crystal & system & functional & remark & result \\
\hline
clean InN(000-1)-2×2 with In adatoms & reaction HCl(g) → Cl* + H* (dissociative adsorption; Cl goes to the In adatom and H to the N rest atom) at an adatom and the nearest rest atom (bare In and bare N), 1.30 nm² cell & r²SCAN+rVV10 & this method missed its lab check on barriers; no saddle was found & E_act, measured from the start of the reaction coordinate 0.00 eV \\
(111) face of silicon with all top-layer atoms singly terminated by CH₃ & etch step (*Si)3Si(CH3) + HCl(g) → (*Si)3SiCl + CH4(g) (HCl replacing CH3), supercell cross-section 1.15 nm² & HSE06-D3(BJ)//r²SCAN+rVV10 with a CCSD(T) cluster correction & r2SCAN+rVV10 missed its lab check on barriers; a lower path may exist & activation energy from the adsorbed state 2.35 eV; ETS (relative to separated reactants) 2.22 eV; Ea,rev (from adsorbed products) 3.58 eV; largest forward energy span between any two states of the reaction profile, including desorption 2.35 eV \\